DFT results

Task: estimate the HSE06+BSE result for Ge2N2O (space group Cmc21).
Answer: n at 589 nm including e–h interaction 2.042
Measurements on Ge2N2O (phase not stated) find a refractive index of 1.8 (film, GeO2 layer nitrided by long ammonia anneal).

Task: estimate the DFT (PBEsol) result for the (110) surface plane of IrMgTaZn (space group F-43m, cubic) (17.7 Å film).
Answer: surface energy σ 1.92 J m⁻²

Task: estimate the DFT (r2SCAN) result for BCaCo4Ga3Sr (space group C2, monoclinic).
Answer: cell volume per atom 16.5 A^3/atom

Q: What does DFT (r2SCAN) give for the point defect Li_Na (11-fold site) in CoNa3O2 (space group P42/mnm, tetragonal) (1 in 24)?
A: The net μ_spin per cell is 16 μB and the maximum local spin moment is 1.757 μB.

Q: What does DFT (r2SCAN) give for CdCl8K2PdZn (space group Cm, monoclinic) (remark: doubtful)?
A: The CBM effective mass is 2.96 m_0.

Q: What does hybrid DFT (HSE06) give for the (10-10) surface plane of Ga5RhZr3 (space group P-62m, hexagonal) (5.7 Å film)?
A: The electronic DOS in a window of about ±0.2 eV centered on the Fermi energy is 0.517 states/eV per atom.

Q: What does r²SCAN+rVV10 give for Fe2O9Sr3Zr (space group P-3m1, trigonal)?
A: The electronic DOS in a window of about ±0.4 eV centered on the Fermi energy is 0.085 states/eV per atom, the spin polarisation of the electronic states near the Fermi level is 63.92 % and the maximum local spin moment is 3.350 μB.

Q: What does SevenNet-l3i5+D3(BJ) (machine-learned potential) give for the point defect V_O (q = 0) (next to 3 Ga and 2 Mg) in AlGaMgO4 (space group C2/m, monoclinic) (42-atom cell, from the pure elements)?
A: The energy of formation is 5.36 eV.

Q: What does DFT (r2SCAN) give for the (100) surface plane of Ag2CaZn2 (space group I4/mmm, tetragonal) (4.2 Å film)?
A: The surface energy σ is 0.89 J m⁻².

Task: estimate the BEEF-vdW result for a (010) film of W2Ga2Al7 (about 12 Å thick (on the ordered crystal's own axes), with In for the outermost Ga).
Answer: work function Φ 4.48 eV

Task: estimate the DFT (LDA) result for Ag3KS4Zr (space group P-43m, cubic).
Answer: harmonic average of the effective mass of holes over crystal directions 0.717 m_0

Task: estimate the r²SCAN+SOC result for the point defect In_Pd (11-fold site) in Ca2GaPd6 (space group C2/m, monoclinic) (1 in 24) (remark: doubtful: it includes the strain energy of another functional's geometry).
Answer: energy of substitution -0.31 eV

Q: What does DFT (PBEsol) give for the point defect V_Zr (q = 0) in HfNi4Zr (space group F-43m, cubic) (24-atom cell, from the pure elements)?
A: The energy of formation is 1.08 eV.

Q: What does HISS give for the (100) surface plane of AgO6V2 (space group P-1, triclinic) (13.8 Å film)?
A: The net spin moment is 0.11 Bohr magnetons per atom.

Q: What does BLYP give for Pt2Ta (space group Immm, orthorhombic) (remark: doubtful: it includes the strain energy of another functional's geometry)?
A: The ΔHf is -0.66 eV per atom.

Task: estimate the DFT (r2SCAN) result for the point defect Al_Mg in CuMgY (space group Pbcm, orthorhombic) (1 in 8).
Answer: electronic DOS in a window of about ±0.4 eV centered on the Fermi energy 0.630 states/eV per atom

Q: What does PET-OMAD-S (machine-learned potential) give for Al2GaGeLa2 (space group P-6m2, hexagonal)?
A: The lowest zone-center optical phonon frequency (negative if imaginary) is -30.71 cm⁻¹.

Task: estimate the DFT (r2SCAN) result for Co2Fe6Ni2PdPt (space group Cm, monoclinic).
Answer: net spin moment 1.88 Bohr magnetons per atom

Q: What does TM give for the (110) surface plane of Mg4NiRh (space group P4/mmm, tetragonal) (4.4 Å film) (remark: doubtful: it includes the strain energy of another functional's geometry)?
A: The surface energy σ is 1.42 J m⁻².

Q: What does r²SCAN+D3(BJ) give for the point defect Lu_Ba (site 3 of 3) in Ba4O9Ta2 (space group P63/m, hexagonal) (1 in 8)?
A: The net μ_spin per cell is 1 μB and the maximum local spin moment is 0.225 μB.

Q: What does DFT (LDA) give for the (100) surface plane of BaGe2MgPt (space group I-4m2, tetragonal) (4.4 Å film)?
A: The computed band gap is 0.00 eV.

Q: What does DFT (r2SCAN) give for Ru8SiGe3 (space group Pm)?
A: The cell volume per atom is 13.6 A^3/atom.

Q: What does hybrid DFT (HSE06) give for the point defect Mo_Ta (q = 0) in MoNbRhTa (space group F-43m, cubic) (32-atom cell)?
A: The electronic DOS in a window of about ±0.4 eV centered on the Fermi energy is 0.665 states/eV per atom.

Q: What does r²SCAN+D3(BJ) give for NbPtS2Te2 (space group P1)?
A: The cell volume per atom is 22.8 A^3/atom.

Q: What does SCAN+rVV10 give for the point defect Nb_Cu (q = 0) in Cu4IrNb (space group F-43m, cubic) (24-atom cell)?
A: The electronic DOS in a window of about ±0.4 eV centered on the Fermi energy is 0.469 states/eV per atom.

Q: What does N12 give for CoCuFe4Pd2 (space group P4/mmm, tetragonal)?
A: The computed band gap is 0.00 eV.

Task: estimate the PET-OMat-S (machine-learned potential) result for CrV5W4 (space group P4/mmm, tetragonal).
Answer: c44 31.51 GPa, νH 0.398, vL (polycrystal) 4.946 km s⁻¹, transverse acoustic velocity vT in polycrystalline form 2.038 km s⁻¹ and Debye temperature ΘD from the average sound velocity 283.3 K

Task: estimate the hybrid DFT (HSE06) result for the (110) surface plane of IrNiSi (space group F-43m, cubic) (15.4 Å film).
Answer: work function Φ 5.09 eV

Q: What does DFT (r2SCAN) give for the point defect V_Al (q = 0) (site 1 of 4) in Al4In4P5Sb3 (space group Pm, monoclinic) (64-atom cell)?
A: The average outward displacement of the defect's nearest neighbors is -0.145 angstrom and the largest host-atom relaxation distance is 0.599 angstrom.

Q: What does hybrid DFT (HSE06) give for a sheet of InSb2Se (remark: doubtful)?
A: The work function Φ is 5.50 eV.

Task: estimate the DFT (PBEsol) result for the point defect Ga_Ta in ditantalum nitride (Ta2N) (space group P-31m, trigonal) (5.56% Ga).
Answer: electronic DOS in a window of about ±0.4 eV centered on the Fermi energy 0.342 states/eV per atom

Q: What does WC give for the (110) surface plane of strontium orthostannate (Sr2SnO4) (space group Cmce, orthorhombic) (7.8 Å film)?
A: The surface energy σ is 1.16 J m⁻².